- Au (Fm-3m), free-standing 0.87 nm diameter [100] nanowire, 14 atoms per repeat, 300 K, current along the wire: PBEsol + non-self-consistent spin-orbit coupling on rescaled r2SCAN geometries (remark: not checked against measurements; partly reconstructed from the ideal cut) ballistic Landauer conductance 7.73 G₀, area-specific ballistic conductance G_bal/A 1.03 ×10¹⁵ S/m², (G_bal/A)/(G_bal/A)_bulk 1.16, conductivity relative to bulk at the same constant relaxation time 0.891
- methylated amorphous SiO2 with 2.8 × 10¹⁴ Si-CH3/cm² and 1.4 × 10¹⁴ OH/cm² (SiOCH model), reaction [C4H9O3P]H* + MoCl5 → [C4H9O3P]MoCl4* + HCl at a full inhibitor layer of butylphosphonic acid (bound by BuPO3H2 + OH* → PC4H10O3* + H2O; 0.7 per nm²), 1.45 nm² supercell, gas pressure 10 Pa: transition-state theory on optB88-vdW//r2SCAN+rVV10 (remark: not checked against measurements; one patch of a glass that a learned potential made; the slab may have a lower form; with estimated vibrations) kB T² d ln k/dT for the reaction from the adsorbed state at 400 °C 0.83 eV, log10 of the first-order rate constant for reaction of the adsorbed species, in s⁻¹, at 400 °C 7.0, lg of the reactive collision probability at the surface at 400 °C -0.8
- freestanding (010)-oriented antipolar Pbca ZrO2 thin film with a thickness of 4 cation layers, indexing cell: 10.1 × 5.3 × 5.1 Å, adsorbates: none: r2SCAN+rVV10 (remark: not checked against measurements) surface energy per unit area (mean of both faces) 1.93 J m-2, energy difference E − Em (m: bulk monoclinic P21/c phase) 793.8 meV per cation, relative energy of the parent bulk polymorph, referenced to bulk monoclinic P21/c 21.0 meV per cation, magnitude of the vacuum potential step across the slab 0.00 eV
- gas-phase dissociation HfF4(NHMe2)⁺ (in loosely held pieces) → HfF4⁺ + HNMe2: ωB97M-V//ωB97X-D3(BJ) (remark: not checked against measurements) dissociation energy (T = 0 K) 6.23 eV
- a single Co adatom at a B step (with a triangular microfacet) of Co(0001): r2SCAN+rVV10 adatom energy at the step bottom relative to the terrace -0.645 eV
- amorphous In-Ga-Zn oxide (In:Ga:Zn = 2:2:1), O atom (bonded to 3 In and 1 Ga at 1.87 to 2.28 Å), defect-free, quenched sample 3: LAK on r2SCAN geometries (remark: such values missed their lab check; a learned potential made the glass) nuclear quadrupole coupling constant C_Q of ¹⁷O -2.75 MHz
- bare surface of amorphous InGaZnO4, reaction GaMe3 → GaMe2* + Me* (dissociative adsorption), simulation box cross-sectional area: 1.16 nm2: r2SCAN+rVV10 (remark: one patch of a glass that a learned potential made) length of the new gallium–oxygen bond in the reaction product 2.06 Å, length of the new carbon–zinc bond in the reaction product 1.98 Å
- bare Mo(110), reaction MoCl5 → MoCl4* + Cl* at a full inhibitor layer of methanesulfonic acid (bound by MeSO3H → CH3SO3* + ½ H2; 5.9 per nm²), less one molecule per cell,, 1.54 nm² cell: rev-vdW-DF2//r2SCAN+rVV10 (remark: not checked against measurements; a higher saddle may lie on the way; an unconfirmed saddle; the reference layer relaxed to a lower form) transition-state energy referenced to the reactants at infinite separation -0.12 eV
- gaseous CF3COOH, name: trifluoroacetic acid: ωB97M-V//ωB97X-D3(BJ) (remark: the ion is at best metastable) C 2p contribution to the orbital occupied by the extra electron at the optimized anion geometry 40 %, O 2p contribution to the orbital occupied by the extra electron at the optimized anion geometry 36 %, C 2s contribution to the orbital occupied by the extra electron at the optimized anion geometry 7 %, F 2p contribution to the orbital occupied by the extra electron at the optimized anion geometry 4 %, proportion of the additional electron's orbital in the relaxed negative ion not described by the free atoms' occupied shells 9 %, RMS radius of the excess-electron orbital in the relaxed anion 1.6 Å
- tetragonal ZrO2 in P42/nmc with non-compensating O vacancies at 1.56% of the O sites, lattice-matched to the (001) plane of the polar phase at 0% biaxial strain, in its own lowest-energy orientation, Zr32O63 supercell: r²SCAN (remark: not checked against measurements) shortest axis of the pseudocubic unit cell 5.073 Å, intermediate-length cell edge in the pseudocubic setting 5.087 Å, length of the longest pseudocubic cell edge 5.284 Å
- pristine Ru(0001), reaction C4H9S* + H2O → BuSH + OH* at a full inhibitor layer of butanethiol (bound by BuSH → C4H9S* + ½ H2; 5.7 per nm²), 1.57 nm² supercell, gas pressure 10 Pa: transition-state theory on optB88-vdW//r2SCAN+rVV10 (remark: r2SCAN+rVV10 missed its lab check on layers' densities and losses; a higher saddle may lie on the way) kB T² d ln k/dT for the reaction from the adsorbed state at 250 °C 0.85 eV, log10 of the first-order rate constant for reaction of the adsorbed species, in s⁻¹, at 250 °C 3.4, log10(k_rev/s⁻¹) at 250 °C 12.7, lg of the reactive collision probability at the surface at 250 °C -18.0
- the gas-phase dissociative electron attachment e⁻ + borazine → H5B3N3⁻ (SMILES [B]1NBNBN1) + H: r2SCAN-D4//ωB97X-D3(BJ) (remark: not checked against measurements) thermodynamic threshold (T = 0 K) 4.34 eV
- amorphous In-Zn oxide (In:Zn = 2:1), In atom (neighbours O at 2.10, 2.11, 2.14, 2.17, 2.21 and 2.34 Å; nearest metal Zn at 3.12 Å; 2.91 Å from the defect) at interstitial H (charge 0; as H on metal; nearest metals Zn at 1.8 Å, Zn at 1.9 Å, Zn at 2.4 Å, In at 2.6 Å and In at 2.9 Å): HSE06 on r2SCAN geometries (remark: a learned potential made the glass; the structure isn't a minimum in HSE06; this form is never the stable one in HSE06) s-orbital spin population in the atom's PAW sphere -0.002 electrons, p-orbital spin population in the atom's PAW sphere -0.003 electrons, d contribution to the atomic spin moment inside the PAW sphere -0.001 electrons
- hydroxylated monoclinic HfO2(-111), with 2.3 terminal OH and 2.3 bridging OH per nm², band of the O-H stretch of OH bonded to Hf (one mode per cell) at the reacting site before the step O-H* + SiMe2(NMe2)2 → O-SiMe2(NMe2)* + HNMe2, 1.3 nm² cell: r2SCAN+rVV10 (remark: not checked against measurements) absolute IR intensity A per cell (E-field perpendicular to the surface) 13 km/mol
- amorphous gallium zinc oxide with an atomic Ga:Zn ratio of 1:1, Zn atom (bonded to 4 O; 3.26 Å from the defect) at interstitial H (charge -1; as H on metal; nearest metals Ga at 1.6 Å, Zn at 2.4 Å, Ga at 3.0 Å, Ga at 3.2 Å and Zn at 3.3 Å): LAK on r2SCAN geometries (remark: such values missed their lab check; a learned potential made the glass; usually not the lowest form at this charge) zinc-67 quadrupolar coupling C_Q 19.4 MHz
- amorphous indium zinc oxide with an atomic In:Zn ratio of 1:3, In atom (neighbours O at 2.12, 2.16, 2.21 and 2.24 Å; nearest metal Zn at 3.02 Å; 1.76 Å from the defect) with the most spin in its sphere at an O vacancy (charge +1; the missing O was bonded to 2 In and 2 Zn; nearest metals In at 1.8 Å, Zn at 2.3 Å, In at 2.6 Å, Zn at 3.2 Å and Zn at 3.3 Å): LAK on r2SCAN geometries (remark: a learned potential made the glass; it may ionize in a larger cell; this form is never the stable one in HSE06) s-orbital spin population in the atom's PAW sphere 0.142 electrons, p-orbital spin population in the atom's PAW sphere 0.094 electrons, d contribution to the atomic spin moment inside the PAW sphere -0.001 electrons